First-principles data

* V2NiCu (space group P4/mmm, no. 123): GGA-PBEsol lowest optical phonon at the zone centre (negative if imaginary) 147.1 cm⁻¹
* Ir2Si (space group Pnma): HSE formation energy -0.62 eV/atom
* 3R-TaSe2: TM density of states within about 0.4 eV of the Fermi level 0.648 states/eV per atom
* HfW3N2 (space group P4mm, no. 99), tungsten-site bismuth (site 3 of 3), 8.33% Bi doping: GGA-PBEsol density of states within about 0.4 eV of the Fermi level 0.333 states/eV per atom
* Mg4GaSn5 (space group P4/mmm, no. 123), (101) face, film thickness 9.9 Å: HSE calculated band gap 0.00 eV
* La2Rh (space group R-3m), (11-20) surface, 10.6 Å film: GGA-PBEsol work function 3.02 eV
* In4Al3PAs6 (space group R3m), neutral Al-on-As antisite (site 3 of 6), 42-atom cell: DFT-LDA (remark: doubtful: the moment doesn't fit the electron count, so bands are partly filled on this k-mesh) calculated gap between filled and empty levels 0.000 eV
* Mg3BeTe4 (space group P-43m): GGA-PBEsol hole mass (harmonic mean over directions) 0.419 m_e, highest zone-centre vibration of the computed cell 410.9 cm⁻¹, energy of mixing from BeTe and MgTe in the F-43m structure 37.47 meV/atom
* CoPdSb2 (space group P-3m1, no. 164), neutral oxygen interstitial defect, supercell size: 36 atoms, reference: pure elements: GGA-PBEsol formation energy 0.40 eV
* TaRhNiZn (space group I-4m2, no. 119), tantalum-site tungsten, 1 of 8 replaced: GGA-PBEsol substitution energy 1.30 eV
* MgAuSe2O6 (space group P-1, no. 2), neutral vacant oxygen site (2-fold site), supercell size: 30 atoms, reference: pure elements: r²SCAN formation energy 1.58 eV
* ZrNi2Cu (space group I4/mmm), (100) surface, 5.7 Å film: BEEF-vdW density of states within about 0.2 eV of the Fermi level 0.976 states/eV per atom
* rammelsbergite (NiAs2) (space group Pnnm), (100) surface, 7.1 Å film: DFT-LDA work function 5.08 eV
* W2SSe3 (space group P3m1, no. 156), neutral vacant tungsten site (site 1 of 4), periodic cell with 48 atoms: vdW-DF2 (remark: doubtful: the moment doesn't fit the electron count, so bands are partly filled on this k-mesh) net spin moment of the cell 0.670 μB, largest spin moment on one atom 0.095 μB
* Li10ZnAgCu2 (space group C2, no. 5): PET-OMat-S (machine-learned potential) bulk modulus 28 GPa
* Ba2Sr7, thin (10-11)-oriented layer, approximately 10 Å thick, {811} in cubic notation, with calcium replacing the outermost strontium: HSE work function 2.54 eV
* K2MnGeF6 (space group R-3), (10-10) surface, 5.2 Å film: HSE electron affinity 1.04 eV
* Si4CSn2Ge (space group P-4m2): PET-MAD-S 1.6 (machine-learned potential) volume 20.7 Å³/atom
* Nb2AgF12, two-dimensional (2D) nanosheet: r²SCAN work function 8.66 eV
* MgCd5Te6 (space group P-4m2, no. 115), tellurium-site chlorine (site 1 of 3), 1 of 12 replaced: r²SCAN (remark: doubtful) net spin moment of the cell 0.259 μB, largest spin moment on one atom 0.019 μB
* trirutile MgBi2O6, (001) face, film thickness 9.8 Å: LAK (remark: doubtful: it includes the strain energy of another functional's geometry) surface energy 1.66 J/m2
* Ti2FeAl3 (space group P6_3/mmc, no. 194), neutral vacant titanium site, supercell size: 36 atoms, reference: pure elements: r²SCAN (remark: doubtful) formation energy 3.04 eV
* W2Ru2Cu3Ni (space group Fmmm): r²SCAN bulk modulus 252 GPa
* Mn5Fe (space group Cmmm, no. 65): MEAM (force field) shear modulus (Hill average) 41.48 GPa, Young's modulus (Hill average) 113.3 GPa, Poisson's ratio (Hill average) 0.366, longitudinal speed of sound in a polycrystal 5.151 km/s, transverse speed of sound in a polycrystal 2.368 km/s, elastic Debye temperature 343.5 K